{"formula": "CsBiNb2O7", "sg": "Pmc21", "case": "neutral Cs vacancy, 44-atom cell", "xc": "DFT-r2SCAN", "total magnetic moment per cell [μB]": 1, "largest local spin magnetic moment μ_spin [μB]": 0.182}
{"formula": "monoclinic V3Ba2O9", "sg": "P2_1", "case": "La_Ba center (10-fold site), 1 out of 4", "xc": "OFR2", "total magnetic moment per cell [μB]": 3, "largest local spin magnetic moment μ_spin [μB]": 1.407}
{"formula": "Ba3SSe2", "sg": "C2/c", "case": "neutral Ba vacancy (site 2 of 2), 36-atom cell", "xc": "DFT-PBEsol", "remark": "doubtful: the moment doesn't fit the electron count, so bands are partly filled on this k-mesh", "total magnetic moment per cell [μB]": 1.335, "largest local spin magnetic moment μ_spin [μB]": 0.241}
{"formula": "TiCl2", "case": "Ti-site vanadium in a sheet, 1 out of 12", "xc": "DFT-PBEsol", "total magnetic moment per cell [μB]": 1, "largest local spin magnetic moment μ_spin [μB]": 0.825}
{"formula": "stannite-type CdCu2SiTe4", "case": "Zr_Cu center, 1 out of 8", "xc": "DFT-PBEsol", "remark": "doubtful", "total magnetic moment per cell [μB]": 0.407, "largest local spin magnetic moment μ_spin [μB]": 0.179}
{"formula": "chalcopyrite MgSiP2", "sg": "I-42d", "case": "Bi substituting for Si, 1 in 10", "xc": "r2SCAN+rVV10", "total magnetic moment per cell [μB]": 1, "largest local spin magnetic moment μ_spin [μB]": 0.113}
{"formula": "tetragonal VY2AsO8", "sg": "I-4m2", "case": "v_Y× center (site 1 of 2), supercell of 36 atoms", "xc": "DFT-PBEsol", "total magnetic moment per cell [μB]": 3.001, "largest local spin magnetic moment μ_spin [μB]": 0.326}
{"formula": "cubic Al6Ca4O13", "sg": "I-43m", "case": "As_O center (3-fold site), 1 out of 26", "xc": "TASK", "total magnetic moment per cell [μB]": 1, "largest local spin magnetic moment μ_spin [μB]": 0.410}